Computed values

LaCu₂InO₄ in P3̄m1 by HSEsol → calculated widest DOS gap near the Fermi level EF 1.576 eV, calculated occupied-unoccupied gap 1.576 eV